Computed values

formula	system	method	remark	preferred charge state for a Fermi level at the valence band top of amorphous InGaZnO4 [e]	thermodynamically stable charge state for EF at the a-InGaZnO4 CBM [e]
V_O + 2 H near the a-SiO2/a-InGaZnO4 interface	within non-crystalline SiO2, 0.3 Å from interface no. 1	HISS	one site in one model; shallow levels aren't counted; the passivant doesn't stay bonded at the defect; its depth differs with its charge	4	2
vacant O site with NH introduced, near the interface of amorphous Al2O3 on amorphous InGaZnO4	within non-crystalline InGaZnO4, 6.4 Å from interface no. 1	HSE	one site in one model; shallow levels aren't counted; the passivant doesn't stay bonded at the defect; includes a wider rearrangement of the stack	4	0.00